First-principles data

We ran r2SCAN+rVV10 on SrTiO3 in the perovskite structure with 4 Nd and 4 Al substituting for Sr and Ti, respectively, per 8 f.u. (single special quasi-random cell, stress-free bulk, Cc) (remark: not checked against measurements) and found that its mean strontium–ligand distance is 2.680 Å, its minimum Sr bond distance d_min is 2.512 Å, its CN_eff(Sr) is 10.7, its Δr_max(Sr) from the ideal site is 0.10 Å, its mean neodymium–ligand distance is 2.587 Å and its minimum Nd bond distance d_min is 2.435 Å.